First-principles data

formula, symmetry, system, functional, remark, result
zircon-type hafnium silicate, -, "O-site F next to the O vacancy, in its lowest form at each charge", r2SCAN meta-GGA, not checked against measurements, "V_rel (q = -1, EF = VBM) -0.2 Å^3; relaxation volume (charge state -1, electron reservoir at the CBM) -4.1 Å^3; dE_f/dε_∥ ((001) biaxial strain, tension positive, charge state -1, EF = E_VBM) -40 meV/%; rate of change of the formation energy with uniaxial-stress tensile strain along [100], q = -1, Fermi energy at the valence band edge, lowest value over orientations -40 meV/%; max. dE_f/dε over orientations (uniaxial stress ∥ [100], tensile ε > 0, q = -1, EF = E_VBM) 1 meV/%"
amorphous silicon oxyfluoride (SiOF) whose F atomic fraction is 7% (represented by Si36F8O68), -, "reaction Si-O + H2 → Si-H + H-O of one molecule with one Si-O bond, at one 1.62 Å bond picked as typical, with the attacked Si bonded to 4 O, and the leaving O to 2 Si at an angle of 128° to the bond, with the molecule beside it, before it reacts", r2SCAN+rVV10, the glass is a bond-switching model, net Bader charge of the silicon atom under attack 3.27 e; Bader effective charge of the departing O atom -1.63 e; q_Bader(attacking H of the molecule) -0.04 e; Bader charge on the transferred H atom 0.04 e
a-Ga-Zn-O (cation ratio Ga:Zn = 1:1), -, "Ga atom (neighbours O at 1.82, 1.88 and 1.89 Å; nearest metal Zn at 3.16 Å; 1.81 Å from the defect) with the most spin in its sphere at an O vacancy (charge +1; the missing O was bonded to 2 Ga and 1 Zn; nearest metals Ga at 1.8 Å, Zn at 2.1 Å, Ga at 2.6 Å, Zn at 3.2 Å and Ga at 3.5 Å)", r2SCAN meta-GGA, a learned potential made the glass; this form is never the stable one in HSE06, atomic s spin population ρs in the PAW sphere 0.117 electrons; p-projected spin density integrated over the atomic PAW sphere 0.116 electrons; d spin density integrated over the atom's PAW sphere 0.005 electrons
substitutional defect Ni_Se in an unsupported 2H-MoSe2 sheet one monolayer thick, -, -, r2SCAN+rVV10 + spin-orbit coupling, such values missed their lab check, transition level ε(2-/-) measured from the VBM 2.18 eV; transition level ε(2-/-) measured down from the CBM -0.72 eV; defect level ε(-1/-2) with respect to the vacuum level -3.30 eV
F on O's site in amorphous In-Ga-Zn oxide (In:Ga:Zn = 1:2:1), -, -, DD-PBE0, a learned potential made the glass; not checked against measurements; the sites that gave a value needn't be typical, "intersite standard deviation of the energy change on filling the oxygen vacancy (per ½F2 consumed, vacant site charge 0, filled site charge +1, εF at the CBM) 0.43 eV; intersite standard deviation of the energy change on filling the oxygen vacancy (per ½F2 consumed, vacant site charge +2, filled site charge +1, εF at the CBM) 0.44 eV"
"Zn-doped m-HfO2 (P21/c), 9.38 cat% Zn, with 4.69% compensating O vacancies", -, "stress-free, one quasi-random Hf29Zn3O61 cell", HSE06 on r2SCAN+rVV10 geometries, not checked against measurements, "HOMO offset relative to the polar orthorhombic Pca2_1 phase, with levels aligned at the anions -0.08 eV; CBM relative to the polar Pca21 phase's CBM, anion-aligned 0.05 eV"
B1 magnesium oxide, -, "interstitial H atom next to an interstitial H atom, charge +1, spin 1/2, about D2h symmetry, nucleus: H with 1 O at 1.11 Å, 1 H at 1.27 Å and 2 Mg at 1.91 Å, part of the defect, 1.11 Å from the atom with the most spin, mean of 2 alike", r2SCAN on HSE06 geometries, this charge is never the stable one, ¹H isotropic hyperfine coupling constant 154 MHz; ¹H dipolar hyperfine coupling T (A∥ = a_iso + 2T) 43.9 MHz; spin-up minus spin-down electron count in the atom's Voronoi cell 0.201 electrons
(100) surface of tetragonal (P42/nmc) Hf0.5Zr0.5O2, -, "indexed on the primitive cell, with water at a chemical potential of -1.0 eV from a free molecule's energy at 0 K, lowest termination found", r2SCAN+rVV10, not checked against measurements, water coverage 5.4 H2O per nm²
amorphous InGaZnO4 of low density (5.24 g/cm³), -, "In atom (bonded to 4 O and 1 H; to 4 O without the defect; 1.92 Å from the defect) at interstitial H (charge -1; as H on metal; nearest metals In at 1.8 Å, In at 1.9 Å, Zn at 2.6 Å, Ga at 2.8 Å and In at 3.4 Å)", r2SCAN meta-GGA, "not checked against measurements; a learned potential made the glass; usually not the lowest form at this charge; includes a lasting rearrangement of the glass; without the cell's charged background, about 0.2 eV higher per unit of positive charge; with the core hole its sign may differ", "In 1s binding energy shift in the initial-state approximation, relative to the In mean in the pristine film 0.18 eV; change in the atom's initial-state In 1s binding energy on introducing the defect 0.20 eV"
"splitting of a free, rearranged TaH2F3⁺ ion into neutral TaHF3 and a singly charged hydrogen cation", -, -, ωB97M-V//ωB97X-D3(BJ), not checked against measurements, energy change on dissociation at 0 K 7.23 eV
Si3Ge (P-4m2) with B on 0.694% of the Si sites (2.5×10²⁰ cm⁻³), -, "ordered alloy, periodic array of neutral dopants, site beside 4 Si, at the undoped r2SCAN lattice, site symmetry -42m, no spin-orbit coupling", TASK on r2SCAN geometries, "not checked against measurements; another form is close in energy, and other methods may prefer it", energy of the conduction valley at 0.33 of the way from Γ to Z relative to the band edge (undoped host) 0.254 eV; change on doping in the energy of the conduction valley at 0.33 of the way from Γ to Z relative to the band edge 0.012 eV
LaF3 (0001) surface, -, "reaction La* + NMe3(g) → La(NMe3)* at a top La atom (originally bonded to 9 F), 1.33 nm² cell", ωB97M-V//r2SCAN+rVV10, not checked against measurements, ΔE of ligand uptake -1.02 eV
gaseous B(O)Me, -, name: methyloxoboron, ωB97X-D3(BJ), -, energy of zero-point vibrations 1.187 eV; lowest harmonic vibrational wavenumber 364 cm-1; largest harmonic wavenumber 3162 cm-1
gaseous Pb(OiPr)2, -, -, ωB97M-V//PBE0-D3(BJ), -, ground-state spin multiplicity (2S+1) 1
SiClOC(CH3)(CHC(CH3)(O))(a) → acac(a) + SiCl(a) on CoSi2 (110) with Co/Si termination, -, acac: acetylacetonate, RPBE//rev-vdW-DF2, -, energy barrier for the surface reaction from the adsorbed initial state 0.81 eV
reaction Co(Me-amd)2* → Co(CH3NC(CH3)NCH2)(Me-amd)* + H* on Co(0001), -, "Me-amd: N,N'-dimethylacetamidinate", optB88-vdW//rev-vdW-DF2, the same calculation in rev-vdW-DF2 missed its lab check, energy barrier for the surface reaction from the adsorbed initial state 0.78 eV; apparent activation energy relative to the gas-phase reactant -2.63 eV
hcp ruthenium, -, Ru vacancy, DFT (PBEsol), this method missed its lab check, "defect relaxation volume -4.2 Å^3; strain derivative of the formation energy under tensile biaxial strain in the (001) plane 129 meV/%; slope of defect formation energy vs. axial tensile strain, uniaxial stress in the [100] direction 47 meV/%"
amorphous In-Ga-Zn oxide (In:Ga:Zn = 4:2:3), -, "Ga atom (bonded to 4 O; 3.29 Å from the defect) at an O vacancy holding one H (charge +1; as H on metal; the missing O was bonded to 3 In and 1 Zn; nearest metals In at 2.1 Å, In at 2.3 Å, Zn at 2.3 Å, In at 2.4 Å and Zn at 3.2 Å)", r2SCAN meta-GGA, such values missed their lab check; a learned potential made the glass, ⁷¹Ga quadrupole coupling constant (C_Q) 16.5 MHz; quadrupolar asymmetry parameter ηQ 0.69
Ru/Si-terminated CsCl-structured RuSi(110) with adsorbed cyclo[C(CHCH3)CHCHCHCH], -, -, detailed balance with unit sticking on rev-vdW-DF2, this method missed its lab check on binding energies, log10 of the rate constant for desorption in s⁻¹ at 200 °C 0.8; log10 of the rate constant for desorption in s⁻¹ at 300 °C 3.8; log10 of the rate constant for desorption in s⁻¹ at 400 °C 5.9
the reaction Ti(CH3CH(CH3)O)* → Ti(CH3C(CH3)O)* + H* on Si-terminated C49-TiSi2(021) (axes a < c < b), -, -, rev-vdW-DF2, "this method missed its lab check; the barrier may be too low, as DFT didn't follow the whole path", energy barrier for the surface reaction from the adsorbed initial state 0.94 eV
"OH- and NH-terminated β-Si3N4(0001) (6.0 OH/nm², 6.0 NH/nm²)", -, "HfI4 adsorbed, 1.50 nm² cell", r2SCAN+rVV10, includes a surface proton's move; the slab has a lower form, "shortest Hf–O distance between the molecule and the surface (Hf in the molecule, O in the surface) 1.93 Å; maximum relative elongation of the molecule's Hf–I bonds on adsorption 7 %; net QTAIM (Bader) charge of the adsorbed species -0.08 e"
"AlN(10-10), with one F on each top Al and one H on each top N", -, surface N atom (bonded to 4 Al; 2.5 Å below the surface's top heavy atom; one of 6 alike), PBEsol ΔSCF on r2SCAN+rVV10 geometries, "its lab check passed, but had no case like this", "N 1s core ionization energy (vacuum-level reference, calibrated using one measured peak) 403.62 eV; N 1s chemical shift referenced to the substrate's own N 1s line 0.11 eV"
supported W_3 cluster on bare TiC(100), -, "lowest form found, unreacted with the surface", DFT (PBEsol), the same calculation in r2SCAN+rVV10 missed its lab check; rests on an intact structure that is metastable against reacting with the surface, "Eb = [n E_adatom/slab − E_cluster/slab − (n − 1) E_slab]/n 0.71 eV; adatom detachment energy (one atom, final state an isolated adatom) 1.71 eV; energy per atom above the bulk-metal reference 2.52 eV; cohesive energy per atom of the adsorbed cluster, including its bonding to the surface, vs. free atoms (positive = bound) 6.62 eV"
Li2RhAl, "F-43m, cubic", "averaged over orientations, single crystal with fully diffuse surfaces", PBEsol + a Boltzmann size-effect model, not checked against measurements; its bulk resistivity comes from a calculation that missed its lab check, 295 K resistivity of a 5 nm-thick film 15.7 micro-ohm cm; 295 K resistivity of a 10 nm-thick film 11.5 micro-ohm cm; 295 K resistivity of a 20 nm-thick film 9.22 micro-ohm cm; 295 K resistivity of a 50 nm-thick film 7.84 micro-ohm cm